DFT results

Calculations on Gd(Mo) in 2H-MoTe₂ with DD-RSH-CAM yield a shortest Gd–Te separation, defect charge -3 of 2.93 angstrom and an off-centre displacement of the Gd atom at charge -3 of 0.00 angstrom.